Simulation summary

[DFT (r2SCAN)] Bi1 Cu4 Sr1 (space group No. 216): Drude plasma energy ħΩ_p = 3.86 eV, square root of the mean-square Fermi velocity = 6.42 ×10⁵ m/s, ρλ = 21.6 ×10⁻¹⁶ Ω m²
[r2SCAN+U] Co1 Mo1 O6 Sr2 (space group No. 2): mean atomic spin moment of cobalt including its induced spin density = 3 μB
[hybrid DFT (HSE06)] HfCo2SiC (space group Cmcm): largest absolute integrated magnetization in any Co atomic sphere = 1.00 μB, largest absolute integrated magnetization in any Hf atomic sphere = 0.13 μB
[DFT (r2SCAN)] Hf2 Hg1 (space group No. 139): average Bader charge of Hg = -1.35 e
[r2SCAN+rVV10] La3AlO (space group Pm-3m): elastic stiffness C11 = 138 GPa, elastic stiffness C12 = 40.5 GPa, elastic stiffness C44 = 38.4 GPa
[DFT (r2SCAN)] Ba1 Ir1 La1 O6 (space group No. 149): Drude plasma energy ħΩ_p = 0.89 eV, square root of the mean-square Fermi velocity = 0.99 ×10⁵ m/s, ρλ = 65.2 ×10⁻¹⁶ Ω m², lowest plasma frequency ω_p = 0.69 eV, largest principal value of ω_p = 1.21 eV, ρ × λ (best axis) = 36.0 ×10⁻¹⁶ Ω m²
[r2SCAN+rVV10] As2 Te6 Ti1 (space group No. 12): per-atom electron population of the occupied Ti(3d) states = 2.8, DOS-weighted average of E − E_F over occupied Ti 3d states = -1.85 eV, per-atom electron population of the occupied As(4s) states = 1.9, DOS-weighted average of E − E_F over occupied As 4s states = -10.70 eV, per-atom electron population of the occupied As(4p) states = 3.1, DOS-weighted average of E − E_F over occupied As 4p states = -4.17 eV
[DFT (r2SCAN)] Cr1 Mn3 Nb2 (space group No. 166): mean atomic spin moment of chromium including its induced spin density = 1.34 μB, mean atomic spin moment of manganese including its induced spin density = 1.99 μB